DFT results

Si1 Ta1 Ti1 in P4/nbm, 2/2 superlattice
functional: DFT-PBEsol
atomic volume: 15 Å³ per atom

Ge1 Hf1 Ru1 in P-6m2
functional: AM05
formation energy per atom: -0.6 eV per atom

Cr1 Cu2 Sb1 Te4 in R-3m, 1/1 superlattice
functional: DFT-r2SCAN
remark: doubtful: the gap is so narrow that the bands may be inverted
hole eff. mass (directional harmonic avg.): 0.525 m_0

HfZrGe4 in Amm2, 1 + 1 superlattice
functional: DFT-PBEsol
formation energy per atom: -0.6 eV per atom

Al6 Fe1 La2 Ru1 in P4/mmm, 2/2 superlattice
functional: N12
atomic volume: 19 Å³ per atom

hcp Ag in P63/mmc
functional: DFT-HSE06
c33: 143.6 GPa
c44: 21.61 GPa
νH: 0.359
polycrystalline longitudinal sound velocity: 3.516 km s⁻¹
aggregate shear-wave velocity VS: 1.649 km s⁻¹
elastic Debye temperature θD: 211.9 K
observed: Ag (Fm-3m): longitudinal speed of sound 3.6 km/s (isotropic), transverse speed of sound 1.61 km/s (isotropic); Ag (fcc, Fm-3m): Poisson's ratio 0.367, Debye temperature 225 K

Fe1 Mo4 in I4/m
functional: DFT-r2SCAN
DOS near EF (about ±0.4 eV): 0.688 states/eV per atom
spin polarization around the Fermi energy: 18.73 %
maximum site-projected spin moment: 2.666 μB

Cd4 S1 Se1 Te2 in I-4
functional: PET-MAD-S 1.6+D3(BJ) (machine-learned potential)
atomic volume: 30 Å³ per atom

BaSrAg4Pd2 in Amm2, 1 + 1 superlattice
functional: DFT-r2SCAN
DOS near EF (about ±0.4 eV): 0.348 states/eV per atom

Cu1 Mn1 Na1 Se1 Te1 in P3m1, 1/1 superlattice
functional: BEEF-vdW
formation energy per atom: -0.5 eV per atom

Bi1 Cs1 Te2 in R3m
functional: DFT-PBEsol
formation energy per atom: -0.6 eV per atom

Mo2 Pt1 Ru1 Si2 in P2₁/c, 2/2 superlattice
functional: PET-MAD-S 1.6 (machine-learned potential)
B0: 227 GPa

Ca1 Ir2 O6 Sr1 in C2/m, 2/2 superlattice
functional: DFT-r2SCAN
net magnetization: 0.2 μ_B/atom

Ni1 Ru1 in P4/nmm
functional: DFT-r2SCAN
crystallographic density Dx: 10.95 g/cc
average nearest-neighbor distance: 2.520 Å
a: 2.619 Å
cell parameter along the c axis: 7.068 Å
mean Ru–neighbor distance (12 nearest neighbors): 2.607 Å

CeAuGe in P63mc
functional: DFT-r2SCAN
net magnetization: 0.3 μ_B/atom

beta-mercuric sulfide
functional: DFT-PBEsol
crystallographic density Dx: 7.566 g/cc
average nearest-neighbor distance: 2.550 Å
a: 5.889 Å
mean S–neighbor distance (4 nearest neighbors): 2.550 Å
observed: density 7.7 g/cm³ (metacinnabar (α', cubic)), a = 5.84 Å (β, zincblende, 298 K)

MgZnPd6Cu4 in P-3m1, 1 + 1 superlattice
functional: DFT-HSE06
DOS near EF (about ±0.4 eV): 0.151 states/eV per atom

CsCl-type IrAl
functional: DFT-HSE06
calculated energy gap: 0.0 eV

Ge1 Hf2 O8 Si1 in I-4m2, 1/1 superlattice
functional: HSE06+BSE
index of refraction n at a wavelength of 589 nm accounting for electron-hole attraction: 2.010

HgAs2 in P63/mmc
functional: DFT-PBEsol
formation energy per atom: 0.1 eV per atom

Ba1 Mg2 Pt1 in Cmcm
functional: OFR2
remark: doubtful: it includes the strain energy of another functional's geometry
formation energy per atom: -0.6 eV per atom

Fe1 Mg1 Pt2 in Pmmm
functional: PBEsol+DMFT
largest screened d-shell local moment in the paramagnetic phase: 2.817 μB
instantaneous d-shell moment (maximum over sites): 2.956 μB

Co4 Cu1 Ta1 in F-43m
functional: MS2
net magnetization: 0.5 μ_B/atom

Ag2 In1 S4 Sc1 in P222₁, 2/2 superlattice
functional: DFT-r2SCAN
electron effective mass m*: 0.33 m_0